Simulation summary

Compound & Case & Functional & Remark & Result \\
\hline
Mo(NtBu)2(NMe2)2 adsorbed on α-cristobalite SiO2(101) with 4.9 single silanols per nm² & adsorbed without dissociation, 0.61/nm² & r2SCAN+rVV10 & - & net Bader charge of the adsorbate 0.13 e; VL shift upon adsorption -1.09 eV \\
CoCp(CO)2 adsorbed on bare Ru(0001) & adsorbed without dissociation, 0.99/nm² & r2SCAN+rVV10 & at best metastable, as a reacted form is lower in r2SCAN+rVV10 & net Bader charge of the adsorbate -0.98 e; work function shift upon adsorption -0.89 eV \\
CH$_{3}$CHCH* on Mo(321) & - & rev-vdW-DF2 & some starts fell apart, so it may be short-lived & net Bader charge of the adsorbate -1.10 e; change in work function due to adsorption of one adsorbate per 1.11 nm² -0.38 eV; highest harmonic vibrational frequency of the adsorbate 3025 cm-1 \\